With rev-vdW-DF2//r2SCAN+rVV10, we obtain for a full inhibitor layer of ethanethiol (bound by EtSH + OH* → C2H5S* + H2O) on amorphous HfO2 with 6.7 OH per nm² (1.19 nm² cell, 3.3 molecules per nm²) (remark: r2SCAN+rVV10 missed its lab check on layers' densities and losses; one patch of a glass that a learned potential made) a mean per-molecule reaction energy (ΔE) of 0.04 eV and a ΔE_rxn for re-adsorbing the most weakly bound molecule of 0.19 eV.